Simulation summary

compound & symmetry & system & method & remark & result \\
\hline
cubic Ba1 Ge1 Pd1 & #198 & (110) surface plane, t_film = 14.3 Å & PET-OMat-S (machine-learned potential) & - & surface energy 0.60 J/m2 \\
Sn4GeTe5 & I4 & (100) surface, 19.7 Å film & DFT (PBEsol) & - & ionization energy 4.33 eV \\
monoclinic Cs2 Pb1 Sn2 Te4 & #12 & - & r²SCAN-L & doubtful: it includes the strain energy of another functional's geometry & formation energy -0.71 eV/atom \\
monoclinic Cl1 Cu1 H3 O3 Zn1 & #11 & point defect H_i⁰, 36-atom simulation cell & MS1 & - & net spin moment of the cell 3 μB; largest spin moment on one atom 0.683 μB \\